DFT results

optB86b-vdW gives Mg4CuZn (I422) a density of states within about 0.4 eV of the Fermi level of 0.357 states/eV per atom.

r2SCAN+D3(BJ) gives Sr2Mg5Ga3 intermetallic (Amm2, no. 38) a density of states within about 0.4 eV of the Fermi level of 0.481 states/eV per atom.